Calculated properties

r²SCAN+rVV10 predicts that ZrSe2Br2 [C2/m] has a calculated band gap of 1.4 eV. r2SCAN predicts that Ba4SrCa4 [I4/mmm] has a calculated band gap of 0.0 eV. HSE06 gives EuLuSi4N7 [P63mc] a calculated band gap of 2.7 eV. HSE06 predicts that Na4Np3TiS8 [R-3m] has a calculated band gap of 0.9 eV. r²SCAN+U predicts that Ca2ZrVO6 [P21/c] has a calculated band gap of 0.9 eV. HSE06 predicts that Co3Mn3Sb2O16 [P1] has a calculated band gap of 2.6 eV. r²SCAN+rVV10 predicts that C16H12BrNO3 [P21] has a calculated band gap of 3.1 eV. HSE06 predicts that Rb2AgVSe4 [Fddd] has a calculated band gap of 2.0 eV. HSE06 gives CuSiF6·4H2O [P21/c] a calculated band gap of 5.1 eV. HSE06 gives Ba3InS4Cl [I4/mcm] a calculated band gap of 3.9 eV. HSE06 gives Sb2SeBr [R-3m] a calculated band gap of 0.2 eV. HSE06 gives CaTmCuSe3 [Cmcm] (remark: 4f levels left out) a calculated band gap of 1.9 eV. HSE06 gives Nb2Ru3Sn [Cmmm] a calculated band gap of 0.0 eV. r2SCAN predicts that Tb4Si2O7S3 [I41/amd] (remark: 4f levels left out) has a calculated band gap of 3.1 eV. HSE06 predicts that TlCdBr3 [Pnma] has a calculated band gap of 3.6 eV. r²SCAN+rVV10 predicts that LaIn3Te4 [R-3m] has a calculated band gap of 0.0 eV.